DFT results

compound  space group  case  theory  remark  result  experiment
tetragonal AgCrCuO₄  I4̄, tetragonal  -  vdW-DF-C09  doubtful  directional harmonic mean hole mass ⟨1/mh*⟩⁻¹ 1.523 m₀  -
CsSe3  P-1  +0.8% uniaxial strain along [001]  r2SCAN  doubtful  directional harmonic mean hole mass ⟨1/mh*⟩⁻¹ 2.366 m₀  -
orthorhombic Cd₂SSe₂TeZn₂  Amm2, orthorhombic  -  PBEsol  -  directional harmonic mean hole mass ⟨1/mh*⟩⁻¹ 0.153 m₀  -
chloranil (C₆Cl₄O₂)  -  (001) plane strained biaxially by +0.75%  rVV10  doubtful  directional harmonic mean hole mass ⟨1/mh*⟩⁻¹ 2.318 m₀  -
tetragonal AuBa₄Bi₂Cu  P4/mmm, tetragonal  -  BEEF-vdW  -  directional harmonic mean hole mass ⟨1/mh*⟩⁻¹ 0.172 m₀  -
tetragonal GaKSe₂  I4̄2d, tetragonal  at the lattice parameters of KInSe₂  LDA  doubtful: it relaxed to a cell whose proportions differ from the given one's by over 8%  directional harmonic mean hole mass ⟨1/mh*⟩⁻¹ 0.514 m₀  -
orthorhombic C₁₄H₈Se₂  Pbca, orthorhombic  pressurized to 2 GPa  rVV10  -  directional harmonic mean hole mass ⟨1/mh*⟩⁻¹ 1.154 m₀  -
wurtzite gallium monophosphide  P6₃mc, hexagonal  shear strain of +3% between the [11̄00] and [0001] directions  r2SCAN  -  directional harmonic mean hole mass ⟨1/mh*⟩⁻¹ 0.306 m₀; ΔE vs. the undeformed cell 2.691 meV/atom; tangential stress 1.414 GPa  unstrained GaP (F-43m): hole mass 0.5 m_e (mean value)
ullmannite-type BiIrSe  -  uniaxial strain ∥ [111]: +1.6%, transverse dimensions constant  r2SCAN  -  directional harmonic mean hole mass ⟨1/mh*⟩⁻¹ 0.358 m₀; ΔE vs. the undeformed cell 3.621 meV/atom; σ (uniaxial, tension positive) 3.367 GPa  -
cubic Cu₄F₃H  Pm3̄m, cubic  -  r2SCAN  doubtful  directional harmonic mean hole mass ⟨1/mh*⟩⁻¹ 0.760 m₀  -
orthorhombic C₁₃H₆F₃I₂N  P2₁2₁2₁, orthorhombic  pressurized to 2 GPa  rVV10  -  directional harmonic mean hole mass ⟨1/mh*⟩⁻¹ 1.390 m₀  -
C12H10Cl2ZnN2O4  P-1  -  r²SCAN+D3(BJ)  doubtful  directional harmonic mean hole mass ⟨1/mh*⟩⁻¹ 1.517 m₀  -
orthorhombic thiocarbamide  P2₁2₁2, orthorhombic  -  vdW-DF-cx  doubtful  directional harmonic mean hole mass ⟨1/mh*⟩⁻¹ 1.865 m₀  -
rhombohedral AlCr₂O₆Sc  R3, rhombohedral  -  LDA+U  doubtful  directional harmonic mean hole mass ⟨1/mh*⟩⁻¹ 2.945 m₀  -
Pb3CdSnTe5  R3m  +0.8% biaxial strain in the (0001) plane  PBEsol  -  directional harmonic mean hole mass ⟨1/mh*⟩⁻¹ 0.172 m₀; ΔE vs. the undeformed cell 0.751 meV/atom; average of the two in-plane principal stresses (tension taken as positive) 0.494 GPa  -
trigonal O₆RaSb₂  P3̄1m, trigonal  -  mBJ  doubtful  directional harmonic mean hole mass ⟨1/mh*⟩⁻¹ 2.551 m₀  -